Simulation summary

compound, symmetry, theory, density [g/cm³], energy above competing phases [meV/atom], measured
monoclinic tritellurium dichloride (Te3Cl2), "P21/c, no. 14", r²SCAN+D4, 4.79, -18, density 4.9 g/cm³ (pycnometry)